Computed values

TiVIn2 [P4/mmm]; r2SCAN meta-GGA; d_NN(V–In): 2.96 Å; shortest Ti–Ti distance: 2.98 Å
MgRh2B2 [Fddd]; r2SCAN meta-GGA; d_NN(Rh–B): 2.03 Å; d_NN(Mg–B): 2.95 Å
Ag3Te2Cl [P-1]; r2SCAN+rVV10; d_NN(Ag–Cl): 2.57 Å; d_NN(Ag–Te): 2.70 Å
K3NaP2O7 [C2221]; r2SCAN meta-GGA; d_NN(P–O): 1.52 Å; d_NN(Na–O): 2.23 Å; d_NN(K–O): 2.68 Å
Ti5Si [R32]; r2SCAN meta-GGA; shortest Ti–Ti distance: 2.67 Å; d_NN(Ti–Si): 2.70 Å
Ca2Pd3PtSb4 [P-4m2]; r2SCAN meta-GGA; d_NN(Pd–Sb): 2.58 Å; d_NN(Pt–Sb): 2.68 Å; d_NN(Ca–Pd): 3.40 Å
Cs4CuGe2O7 [P-1]; r2SCAN+U; d_NN(Ge–O): 1.72 Å; d_NN(Cu–O): 1.97 Å; d_NN(Cs–O): 2.95 Å
Zr4CSe5 [C2/m]; r2SCAN meta-GGA; d_NN(Zr–C): 2.34 Å; d_NN(Zr–Se): 2.64 Å
Pd2PtZn6 [C2/c]; r2SCAN meta-GGA; d_NN(Pd–Zn): 2.60 Å; d_NN(Pt–Zn): 2.60 Å
TlBa2PuO6 [C2/m]; r2SCAN+U; d_NN(Pu–O): 2.00 Å; d_NN(Tl–O): 2.64 Å; d_NN(Ba–O): 2.67 Å
KAmO4 [C2/c]; r2SCAN meta-GGA; d_NN(Am–O): 1.78 Å; d_NN(K–O): 2.70 Å
Ca3GaAl3 [C2/m]; r2SCAN meta-GGA; shortest Al–Al distance: 2.62 Å; d_NN(Ga–Al): 2.64 Å; d_NN(Ca–Al): 3.15 Å
Ni4InSe8 [F-43m]; r2SCAN meta-GGA; d_NN(Ni–Se): 2.39 Å; d_NN(In–Se): 2.55 Å
K3Mg2NiF9 [P-3m1]; r2SCAN+U; d_NN(Mg–F): 1.98 Å; d_NN(Ni–F): 2.01 Å; d_NN(K–F): 2.81 Å
ZrTi2Mo [P4/mmm]; r2SCAN meta-GGA; d_NN(Ti–Mo): 2.70 Å; d_NN(Zr–Ti): 3.05 Å
Au4GaGe [P4/mmm]; r2SCAN meta-GGA; d_NN(Au–Ga): 2.63 Å; d_NN(Au–Ge): 2.66 Å
CuIn4AlSe8 [P-42m]; r2SCAN+rVV10; d_NN(Al–Se): 2.41 Å; d_NN(Cu–Se): 2.42 Å; d_NN(In–Se): 2.56 Å
ordered Ir2ZnSn0.5Ge0.5 [P4/mmm]; r2SCAN meta-GGA; d_NN(Ir–Ge): 2.60 Å; d_NN(Ir–Zn): 2.60 Å; d_NN(Ir–Sn): 2.75 Å
Ba2Hg3Sb2 [C2/m]; r2SCAN+rVV10; shortest Hg–Hg distance: 2.83 Å; d_NN(Hg–Sb): 3.00 Å; d_NN(Ba–Sb): 3.50 Å
CsCeCu2Cl8 [C2/m]; r2SCAN+U; d_NN(Cu–Cl): 2.16 Å; d_NN(Ce–Cl): 2.78 Å; d_NN(Cs–Cl): 3.44 Å
Cu2PtSi [Imm2]; r2SCAN meta-GGA; d_NN(Cu–Si): 2.55 Å; d_NN(Pt–Si): 2.57 Å; shortest Cu–Cu distance: 2.58 Å
CeU2O6 [P-3m1]; r2SCAN+U; d_NN(U–O): 2.24 Å; d_NN(Ce–O): 2.41 Å
Ba3CaCuSi6O17 [Ama2]; r2SCAN+U; d_NN(Si–O): 1.57 Å; d_NN(Cu–O): 1.93 Å; d_NN(Ca–O): 2.39 Å; d_NN(Ba–O): 2.62 Å
Li2CaNpF8 [C2]; r2SCAN+U; d_NN(Li–F): 1.89 Å; d_NN(Np–F): 2.24 Å; d_NN(Ca–F): 2.32 Å